Calculated properties

| compound | system | theory | remark | result |
|---|---|---|---|---|
| 4H-SiC | pair made of O incorporated on the C sublattice and B incorporated on the C sublattice, 4H polytype, charge 0, spin 1/2, on the hexagonal site of C and the quasi-cubic site of C, about Cs symmetry, nucleus: C with 4 Si at 1.87 to 1.88 Å, 1.87 Å from the atom with the most spin | HSE06 | - | ¹³C Fermi contact term a 7.14 MHz; b(¹³C) (where A∥ = a + 2b) 3.48 MHz; Voronoi spin population of the atom 0.041 electrons; PAW-sphere s spin population of the atom 0.001 electrons; p-projected spin magnetization within the atom's PAW sphere 0.009 electrons |
| diamond (C) | B–vacancy pair, charge 0, spin 1/2, about Cs symmetry, nucleus: C with 4 C at 1.51 to 1.56 Å, 1.51 Å from the atom with the most spin, mean of 2 alike | r2SCAN on HSE06 geometries | may be spin-contaminated; in a test radical the isotropic part was over 25% off the all-electron value | ¹³C Fermi contact term a -14.8 MHz; b(¹³C) (where A∥ = a + 2b) 1.46 MHz |